Formula	Space group	Method	Real permittivity ε′ at 633 nm	ε″(633 nm)
Ta2Nb3Mo3	Immm	DFT (r2SCAN)	-4.2	26
Al2BFe6	Fm-3m	DFT (r2SCAN)	-4.5	18
Ba3Hg2Rh2	C2/m	DFT (r2SCAN)	1.2	16
Hf2Pd	Fd-3m	DFT (r2SCAN)	7.4	18